Simulation summary

| Formula | Space group | System | Functional | Remark | Result |
|---|---|---|---|---|---|
| TiAl3 | I4/mmm | Br migration by the interstitial mechanism, at rest Br takes a site of Al and pushes that atom out, in the fastest direction, within the (001) plane | PBEsol + harmonic transition-state theory on rescaled r²SCAN geometries and vibrations | not checked against measurements; one saddle of the network is mostly a move of host atoms, with an assumed prefactor; most of the impurity would be trapped at vacancies, so a measured diffusivity would be lower | log₁₀ D (D in m²/s) at 100 °C -19.9; log₁₀ D (D in m²/s) at 400 °C -14.5; log₁₀ D (D in m²/s) at 800 °C -11.9; diffusion activation energy Q (from the slope of the Arrhenius plot at 400 °C) 0.91 eV; common logarithm of the diffusion frequency factor D₀ in m²/s at 400 °C -7.7 |
| trigonal Al₃Ni₂ | P3̄m1 | interstitial S (Sᵢ) diffusion, at rest S takes a site of Ni and pushes that atom out, in the slowest direction, along [001] | RPBE + harmonic transition-state theory on rescaled r²SCAN geometries and vibrations | not checked against measurements; the lowest interstitial has a host atom off its site, which may take a high barrier to reach; in the undisturbed crystal it would dissolve less, bind to vacancies more strongly and perhaps move faster; one saddle of the network is mostly a move of host atoms, with an assumed prefactor; reaching this path from the most stable site may cost more | log₁₀ D (D in m²/s) at 100 °C -39.3; log₁₀ D (D in m²/s) at 400 °C -24.4; log₁₀ D (D in m²/s) at 800 °C -17.6; diffusion activation energy Q (from the slope of the Arrhenius plot at 400 °C) 2.46 eV; common logarithm of the diffusion frequency factor D₀ in m²/s at 400 °C -6.1 |
| cubic CoSi₂ | Fm3̄m | interstitial O (Oᵢ) diffusion | RPBE + harmonic transition-state theory on rescaled r²SCAN geometries and vibrations | not checked against measurements; one saddle of the network is mostly a move of host atoms, with an assumed prefactor; one hop wasn't confirmed by a DFT saddle, so a barrier may be higher | log₁₀ D (D in m²/s) at 100 °C -20.1; log₁₀ D (D in m²/s) at 400 °C -14.3; log₁₀ D (D in m²/s) at 800 °C -11.6; diffusion activation energy Q (from the slope of the Arrhenius plot at 400 °C) 0.96 eV; common logarithm of the diffusion frequency factor D₀ in m²/s at 400 °C -7.1 |
| single O atom inserted into amorphous TaB₂ | - | mean over cells, no tunneling | r²SCAN + harmonic transition-state theory | not checked against measurements; a saddle's energy may be too low, if the glass itself settled; a most stable site has a host atom moved to another place, and a lower one may have been missed; one hop may have a higher saddle; an unconverged hop may be higher; for H in metallic glasses such barriers are mostly above the measured ones; a learned potential made the glass; may be off by several orders of magnitude | log₁₀(D/m² s⁻¹) at 25 °C -59.1; log₁₀(D/m² s⁻¹) at 100 °C -48.6; log₁₀(D/m² s⁻¹) at 400 °C -30.0 |
| hexagonal AlV₂C | P6₃/mmc | interstitial Cl (Clᵢ) diffusion, in the fastest direction, within the (001) plane | r²SCAN + harmonic transition-state theory | not checked against measurements; one saddle of the network is mostly a move of host atoms, with an assumed prefactor; most of the impurity would be trapped at vacancies, so a measured diffusivity would be lower | log₁₀ D (D in m²/s) at 100 °C -31.6; log₁₀ D (D in m²/s) at 400 °C -20.3; log₁₀ D (D in m²/s) at 800 °C -15.0; diffusion activation energy Q (from the slope of the Arrhenius plot at 400 °C) 1.89 eV; common logarithm of the diffusion frequency factor D₀ in m²/s at 400 °C -6.1 |
| trigonal Nb₂N | P3̄1m | interstitial F (Fᵢ) diffusion, in the slowest direction, along [001] | r²SCAN+rVV10 + harmonic transition-state theory on rescaled r²SCAN geometries and vibrations | not checked against measurements; the barrier for three-dimensional diffusion is at rougher settings; one hop wasn't confirmed by a DFT saddle, so a barrier may be higher | log₁₀ D (D in m²/s) at 100 °C -24.5; log₁₀ D (D in m²/s) at 400 °C -16.5; log₁₀ D (D in m²/s) at 800 °C -12.8; diffusion activation energy Q (from the slope of the Arrhenius plot at 400 °C) 1.33 eV; common logarithm of the diffusion frequency factor D₀ in m²/s at 400 °C -6.5 |
| tetragonal Ta | P4₂/mnm | interstitial C (Cᵢ) diffusion, in the slowest direction, nearly isotropic | RPBE + harmonic transition-state theory on rescaled r²SCAN geometries and vibrations | the same calculation in r2SCAN missed its lab check on diffusivities | log₁₀ D (D in m²/s) at 100 °C -18.8; log₁₀ D (D in m²/s) at 400 °C -13.0; log₁₀ D (D in m²/s) at 800 °C -10.5; diffusion activation energy Q (from the slope of the Arrhenius plot at 400 °C) 0.92 eV; common logarithm of the diffusion frequency factor D₀ in m²/s at 400 °C -6.1 |
| Hf | P63/mmc | C migration by the interstitial mechanism, in the slowest direction, nearly isotropic | r²SCAN + harmonic transition-state theory | this method missed its lab check on diffusivities | log₁₀ D (D in m²/s) at 100 °C -44.9; log₁₀ D (D in m²/s) at 400 °C -27.5; log₁₀ D (D in m²/s) at 800 °C -19.4; diffusion activation energy Q (from the slope of the Arrhenius plot at 400 °C) 2.89 eV; common logarithm of the diffusion frequency factor D₀ in m²/s at 400 °C -5.8 |
| cubic Al₂Pt | Fm3̄m | interstitial Ar (Arᵢ) diffusion, at rest Ar takes a site of Pt and pushes that atom out | RPBE + harmonic transition-state theory on rescaled r²SCAN geometries and vibrations | not checked against measurements; the lowest interstitial has a host atom off its site, which may take a high barrier to reach; in the undisturbed crystal it would dissolve less, bind to vacancies much more strongly and perhaps move faster; the saddle has a very soft mode, so its vibrations are rough; one saddle of the network is mostly a move of host atoms, with an assumed prefactor; reaching this path from the most stable site may cost more | log₁₀ D (D in m²/s) at 100 °C -27.3; log₁₀ D (D in m²/s) at 400 °C -18.2; log₁₀ D (D in m²/s) at 800 °C -13.9; diffusion activation energy Q (from the slope of the Arrhenius plot at 400 °C) 1.52 eV; common logarithm of the diffusion frequency factor D₀ in m²/s at 400 °C -6.7 |
| tetragonal AlTi | P4/mmm | interstitial Ar (Arᵢ) diffusion, in the fastest direction, within the (001) plane | PBEsol + harmonic transition-state theory on rescaled r²SCAN geometries and vibrations | not checked against measurements; run without spin, though r2SCAN would give the crystal moments; most of the impurity would be trapped at vacancies, so a measured diffusivity would be lower; reaching this path from the most stable site may cost more | log₁₀ D (D in m²/s) at 100 °C -24.3; log₁₀ D (D in m²/s) at 400 °C -16.0; log₁₀ D (D in m²/s) at 800 °C -12.1; diffusion activation energy Q (from the slope of the Arrhenius plot at 400 °C) 1.38 eV; common logarithm of the diffusion frequency factor D₀ in m²/s at 400 °C -5.7 |
| cubic Mo₃Si | Pm3̄n | interstitial S (Sᵢ) diffusion | RPBE + harmonic transition-state theory on rescaled r²SCAN geometries and vibrations | not checked against measurements; most of the impurity would be trapped at vacancies, so a measured diffusivity would be lower | log₁₀ D (D in m²/s) at 100 °C -11.5; log₁₀ D (D in m²/s) at 400 °C -9.3; log₁₀ D (D in m²/s) at 800 °C -8.3; diffusion activation energy Q (from the slope of the Arrhenius plot at 400 °C) 0.36 eV; common logarithm of the diffusion frequency factor D₀ in m²/s at 400 °C -6.6 |
| hexagonal TaN | P6̄2m | interstitial F (Fᵢ) diffusion, on the way F takes a site of N and pushes that atom out, in the slowest direction, nearly isotropic | PBEsol + harmonic transition-state theory on rescaled r²SCAN geometries and vibrations | not checked against measurements; a lower path may have been missed | log₁₀ D (D in m²/s) at 100 °C -65.3; log₁₀ D (D in m²/s) at 400 °C -38.7; log₁₀ D (D in m²/s) at 800 °C -26.4; diffusion activation energy Q (from the slope of the Arrhenius plot at 400 °C) 4.42 eV; common logarithm of the diffusion frequency factor D₀ in m²/s at 400 °C -5.7 |
| tetragonal IrO₂ | P4₂/mnm | interstitial S (Sᵢ) diffusion, at rest S takes a site of O and pushes that atom out, in the slowest direction, within the (001) plane | PBEsol + harmonic transition-state theory on rescaled r²SCAN geometries and vibrations | not checked against measurements; most of the impurity would be trapped at vacancies, so a measured diffusivity would be lower | log₁₀ D (D in m²/s) at 100 °C -36.5; log₁₀ D (D in m²/s) at 400 °C -22.9; log₁₀ D (D in m²/s) at 800 °C -16.5; diffusion activation energy Q (from the slope of the Arrhenius plot at 400 °C) 2.27 eV; common logarithm of the diffusion frequency factor D₀ in m²/s at 400 °C -5.9 |
| hexagonal Ti₃SiC₂ | P6₃/mmc | interstitial O (Oᵢ) diffusion, at rest O takes a site of C and pushes that atom out, in the slowest direction, along [001] | RPBE + harmonic transition-state theory on rescaled r²SCAN geometries and vibrations | not checked against measurements; the lowest interstitial has a host atom off its site, which may take a high barrier to reach; most of the impurity would be trapped at vacancies, so a measured diffusivity would be lower; reaching this path from the most stable site may cost more | log₁₀ D (D in m²/s) at 100 °C -72.6; log₁₀ D (D in m²/s) at 400 °C -42.8; log₁₀ D (D in m²/s) at 800 °C -29.0; diffusion activation energy Q (from the slope of the Arrhenius plot at 400 °C) 4.94 eV; common logarithm of the diffusion frequency factor D₀ in m²/s at 400 °C -5.8 |
| single F atom inserted into amorphous Ir₄₅Ta₅₅ | - | mean over cells, no tunneling | RPBE + harmonic transition-state theory on rescaled r²SCAN geometries and vibrations | not checked against measurements; a site's energy may be too low, if the glass itself settled; a most stable site has a host atom moved to another place, and a lower one may have been missed; the search's rougher settings may have chosen the wrong site or path; an unconverged hop may be higher; for H in metallic glasses such barriers are mostly above the measured ones; a learned potential made the glass; may be off by several orders of magnitude | log₁₀(D/m² s⁻¹) at 25 °C -43.9; log₁₀(D/m² s⁻¹) at 100 °C -36.5; log₁₀(D/m² s⁻¹) at 400 °C -23.2 |
| single B atom inserted into amorphous W₂N | - | mean over cells, no tunneling | r²SCAN + harmonic transition-state theory | not checked against measurements; the glass itself settled at a site, which makes this unsure; a most stable site has a host atom moved to another place, and a lower one may have been missed; a cell of the glass isn't fully settled; the settled glass's own saddles weren't calculated, which makes the barrier unsure; for H in metallic glasses such barriers are mostly above the measured ones; a learned potential made the glass; may be off by several orders of magnitude | log₁₀(D/m² s⁻¹) at 25 °C -59.0; log₁₀(D/m² s⁻¹) at 100 °C -48.5; log₁₀(D/m² s⁻¹) at 400 °C -29.8 |
| hexagonal Zr | P6₃/mmc | interstitial B (Bᵢ) diffusion, in the fastest direction, within the (001) plane | RPBE + harmonic transition-state theory on rescaled r²SCAN geometries and vibrations | the same calculation in r2SCAN missed its lab check on diffusivities | log₁₀ D (D in m²/s) at 100 °C -25.3; log₁₀ D (D in m²/s) at 400 °C -16.5; log₁₀ D (D in m²/s) at 800 °C -12.5; diffusion activation energy Q (from the slope of the Arrhenius plot at 400 °C) 1.46 eV; common logarithm of the diffusion frequency factor D₀ in m²/s at 400 °C -5.6 |
| cubic NiSi₂ | Fm3̄m | interstitial C (Cᵢ) diffusion | RPBE + harmonic transition-state theory on rescaled r²SCAN geometries and vibrations | not checked against measurements; most of the impurity would be trapped at vacancies, so a measured diffusivity would be lower | log₁₀ D (D in m²/s) at 100 °C -12.4; log₁₀ D (D in m²/s) at 400 °C -9.9; log₁₀ D (D in m²/s) at 800 °C -8.7; diffusion activation energy Q (from the slope of the Arrhenius plot at 400 °C) 0.42 eV; common logarithm of the diffusion frequency factor D₀ in m²/s at 400 °C -6.7 |
| cubic AlOs | Pm3̄m | interstitial Ar (Arᵢ) diffusion | r²SCAN+rVV10 + harmonic transition-state theory on rescaled r²SCAN geometries and vibrations | not checked against measurements; the small cell strains the interstitial, raising its energy; the small cell strains the saddle, raising its energy; most of the impurity would be trapped at vacancies, so a measured diffusivity would be lower | log₁₀ D (D in m²/s) at 100 °C -13.3; log₁₀ D (D in m²/s) at 400 °C -10.6; log₁₀ D (D in m²/s) at 800 °C -9.3; diffusion activation energy Q (from the slope of the Arrhenius plot at 400 °C) 0.46 eV; common logarithm of the diffusion frequency factor D₀ in m²/s at 400 °C -7.1 |
| orthorhombic RhSi | Pnma | interstitial C (Cᵢ) diffusion, in the slowest direction, along [010] | r²SCAN + harmonic transition-state theory | not checked against measurements | log₁₀ D (D in m²/s) at 100 °C -23.5; log₁₀ D (D in m²/s) at 400 °C -15.9; log₁₀ D (D in m²/s) at 800 °C -12.4; diffusion activation energy Q (from the slope of the Arrhenius plot at 400 °C) 1.27 eV; common logarithm of the diffusion frequency factor D₀ in m²/s at 400 °C -6.4 |
| TiSi2 | Cmcm | Ar migration by the interstitial mechanism, on the way Ar takes a site of Si and pushes that atom out, in the slowest direction, along [010] | PBEsol + harmonic transition-state theory on rescaled r²SCAN geometries and vibrations | not checked against measurements; the lowest interstitial has a host atom off its site, which may take a high barrier to reach; the small cell strains the interstitial, raising its energy; the small cell strains the saddle, raising its energy; the barrier within one plane is at rougher settings; one saddle of the network is mostly a move of host atoms, with an assumed prefactor; one hop wasn't confirmed by a DFT saddle, so a barrier may be higher; a lower path may have been missed; most of the impurity would be trapped at vacancies, so a measured diffusivity would be lower; reaching this path from the most stable site may cost more | log₁₀ D (D in m²/s) at 100 °C -29.1; log₁₀ D (D in m²/s) at 400 °C -19.1; log₁₀ D (D in m²/s) at 800 °C -14.6; diffusion activation energy Q (from the slope of the Arrhenius plot at 400 °C) 1.65 eV; common logarithm of the diffusion frequency factor D₀ in m²/s at 400 °C -6.8 |
| tetragonal WSi₂ | I4/mmm | interstitial S (Sᵢ) diffusion, in the slowest direction, along [001] | r²SCAN + harmonic transition-state theory | not checked against measurements; most of the impurity would be trapped at vacancies, so a measured diffusivity would be lower | log₁₀ D (D in m²/s) at 100 °C -30.5; log₁₀ D (D in m²/s) at 400 °C -19.2; log₁₀ D (D in m²/s) at 800 °C -13.9; diffusion activation energy Q (from the slope of the Arrhenius plot at 400 °C) 1.88 eV; common logarithm of the diffusion frequency factor D₀ in m²/s at 400 °C -5.1 |
| orthorhombic MoN | Pnma | interstitial He (Heᵢ) diffusion, in the slowest direction, along [001] | RPBE + harmonic transition-state theory on rescaled r²SCAN geometries and vibrations | not checked against measurements; most of the impurity would be trapped at vacancies, so a measured diffusivity would be lower | log₁₀ D (D in m²/s) at 100 °C -26.3; log₁₀ D (D in m²/s) at 400 °C -17.2; log₁₀ D (D in m²/s) at 800 °C -13.0; diffusion activation energy Q (from the slope of the Arrhenius plot at 400 °C) 1.50 eV; common logarithm of the diffusion frequency factor D₀ in m²/s at 400 °C -6.0 |